Simulation summary

crystal; symmetry; case; method; result
Zr3MgN4; I4/mmm; -; MACE-MPA-0 (machine-learned potential); minimum optical phonon frequency ω_min at the Γ point (imaginary modes negative) 143.6 cm^-1
In(10-10) surface; P63/m; 10.1 Å thick film; BLYP; DOS near E_F (about ±0.2 eV) 0.346 states/eV per atom